Computed values

The reaction GaMe3 → GaMe2* + Me* (GaMe3 = trimethylgallium) at a full inhibitor layer of aniline (bound by aniline → C6H6N* + ½ H2; 2.6 per nm²) on bare Mo(110) slab (1.54 nm² cell) was studied in r2SCAN+rVV10 (remark: an unconfirmed saddle; the inhibitors move aside, over an unknown barrier), where its d(Ga–C) of the reacting pair at the TS equals 2.20 Å, its d(Ga–Mo) of the reacting pair at the TS equals 3.20 Å and its d(C–Mo) of the reacting pair at the TS equals 2.81 Å.